Calculated properties

| formula | space group | system | theory | remark | result | measured |
|---|---|---|---|---|---|---|
| roterbärite (BiCuPdSe3) | - | palladium antisite on the copper site (PdCu) | DD-RSH-CAM | - | transition level above valence band (+1/0) 0.42 eV; transition level below conduction band (+1/0) 0.62 eV; transition level above valence band (0/-1) 0.57 eV; transition level below conduction band (0/-1) 0.46 eV | - |
| Al3O3N | R-3m | gadolinium on the aluminum site (GdAl), Wyckoff site 6c, atomic coordinates 0, 0, 0.37 | r2SCAN with HSE06 band edges | 4f levels left out | transition level above valence band (+1/0) 1.07 eV; transition level below conduction band (+1/0) 4.79 eV | - |
| Lu4Zr3O12 | P1 | Nb on Zr's site, site 1a at 0.39 0.69 0.86 | r2SCAN with HSE06 band edges | - | transition level above valence band (-2/-3) 5.36 eV; transition level below conduction band (-2/-3) 0.60 eV | - |
| monoclinic HfO2 | P21/c | interstitial Au | r2SCAN with HSE06 band edges | further charges may be stable | transition level above valence band (+3/+1) 2.13 eV; transition level below conduction band (+3/+1) 3.56 eV | - |
| ordered Sc0.25Al0.75N | Cm | native aluminum interstitial (Al_i) | HSE06 hybrid DFT | - | transition level above valence band (+3/+2) 2.88 eV; transition level below conduction band (+3/+2) 2.14 eV; transition level above valence band (+2/+1) 3.80 eV; transition level below conduction band (+2/+1) 1.23 eV; transition level above valence band (+1/0) 4.11 eV; transition level below conduction band (+1/0) 0.92 eV | - |
| tetragonal YNbO4 | I41/a | W on Nb's site | r2SCAN with HSE06 band edges | - | transition level above valence band (+1/0) 4.19 eV; transition level below conduction band (+1/0) 1.26 eV; transition level above valence band (0/-1) 5.06 eV; transition level below conduction band (0/-1) 0.39 eV | - |
| CuNb13O33 | C2/m | Mg on Cu's site | r2SCAN with HSE06 band edges | further charges may be stable; By its imaginary polar vibration the perfect crystal would distort at 0 K, and these numbers are for the undistorted form | transition level above valence band (+1/0) 1.97 eV | - |
| baddeleyite (zirconium(IV) oxide) | - | nitrogen on the oxygen site adjacent to calcium on the zirconium site (NO–CaZr) | HSE06 hybrid DFT | the host may rearrange around Ca_Zr–N_O(0) | transition level above valence band (+1/0) 2.17 eV; transition level below conduction band (+1/0) 3.12 eV; transition level above valence band (0/-3) 2.48 eV; transition level below conduction band (0/-3) 2.81 eV | - |
| Cu2HgSiTe3S | Cm | sulfur vacancy (VS) | DD-RSH-CAM | further charges may be stable | transition level above valence band (0/-2) 0.81 eV; transition level below conduction band (0/-2) 0.16 eV | - |
| AgCuZnSnTe4 | I-4 | F on Te's site | HSE06 hybrid DFT | - | transition level above valence band (+1/-1) 0.27 eV; transition level below conduction band (+1/-1) 0.17 eV | - |
| rutile titanium(IV) oxide | - | niobium on the titanium site (NbTi) | r2SCAN with HSE06 band edges | further charges may be stable | transition level above valence band (+1/0) 3.24 eV; transition level below conduction band (+1/0) 0.14 eV | TiO2 (phase not stated): defect level below the conduction band = 0.05 eV (for Nb, donor, approximate ionization energy) |
| La4Si2O7S3 | I4_1/amd | lanthanum vacancy (VLa), 16h site at (0, 0.01, 0.34) | r2SCAN with HSE06 band edges | - | transition level above valence band (+2/+1) 0.03 eV | - |
| Ti3O3N2 | Cm | manganese on the titanium site (MnTi), site 2a: 0.73 0 0.89 | r2SCAN with HSE06 band edges | further charges may be stable | transition level above valence band (+3/+1) 0.76 eV | - |
| ordered AlSb0.125As0.875 | F-43m | arsenic vacancy (VAs), on the 24g position, fractional coordinates 0.5, 0.25, 0.25 | DD-RSH-CAM | further charges may be stable | transition level above valence band (+1/-1) 1.13 eV; transition level below conduction band (+1/-1) 0.67 eV | - |
| chalcopyrite BeSnAs2 | I-42d | interstitial H | DD-RSH-CAM | - | transition level above valence band (+1/-1) 0.86 eV; transition level below conduction band (+1/-1) 0.47 eV | - |
| Cu2ZnSiTe2S2 | C2 | vanadium on the zinc site | DD-RSH-CAM | - | transition level above valence band (+1/0) 0.23 eV; transition level below conduction band (+1/0) 1.89 eV | - |
| kesterite-type copper magnesium tin selenide | - | tin antisite on the magnesium site (SnMg) | HSE06 hybrid DFT | further charges may be stable | transition level above valence band (+2/+1) 0.51 eV; transition level below conduction band (+2/+1) 0.46 eV; transition level above valence band (+1/0) 0.75 eV; transition level below conduction band (+1/0) 0.22 eV | - |
| ordered Ge0.3125Si0.6875 | Cm | silicon vacancy (VSi), site 2a: 1.0 0 0.5 | DD-RSH-CAM | further charges may be stable | transition level above valence band (0/-1) 0.50 eV; transition level below conduction band (0/-1) 0.48 eV | - |
| BaLa2PtO5 | P4/mbm | manganese on the platinum site (MnPt) | r2SCAN with HSE06 band edges | - | transition level above valence band (+1/0) 1.77 eV; transition level below conduction band (+1/0) 1.90 eV | - |
| Cu3VTe3S | R3m | silicon on the vanadium site (Si_V) | HSE06 hybrid DFT | - | transition level above valence band (0/-1) 0.06 eV; transition level below conduction band (0/-1) 0.99 eV | - |
| Cu3POSe3 | Cm | hydrogen at an interstitial site (H_i) | DD-RSH-CAM | - | transition level above valence band (+1/-1) 1.14 eV; transition level below conduction band (+1/-1) 0.58 eV | - |
| Mg3Nb2O8 | Cmce | Nb on Mg's site, site 4a at 0 0 0 | r2SCAN with HSE06 band edges | - | transition level above valence band (+3/+2) 2.47 eV; transition level below conduction band (+3/+2) 3.64 eV; transition level above valence band (+2/+1) 3.45 eV; transition level below conduction band (+2/+1) 2.66 eV; transition level above valence band (+1/0) 4.46 eV; transition level below conduction band (+1/0) 1.65 eV | - |
| ordered Hf0.75Zr0.25O2 | P1 | niobium on the hafnium site (NbHf), site 1a: 0 0.5 0.44 | r2SCAN with HSE06 band edges | - | transition level above valence band (+1/0) 3.96 eV; transition level below conduction band (+1/0) 1.82 eV; transition level above valence band (0/-1) 4.37 eV; transition level below conduction band (0/-1) 1.41 eV | - |
| Rb2NaAl6F21 | C2 | vanadium on the aluminum site, Wyckoff site 4c, atomic coordinates 0.19, 0.22, 0.31 | r2SCAN with HSE06 band edges | By its imaginary polar vibration the perfect crystal would distort at 0 K, and these numbers are for the undistorted form | transition level above valence band (+2/+1) 1.44 eV; transition level below conduction band (+2/+1) 8.12 eV; transition level above valence band (+1/0) 3.85 eV; transition level below conduction band (+1/0) 5.72 eV; transition level above valence band (0/-1) 6.91 eV; transition level below conduction band (0/-1) 2.66 eV | - |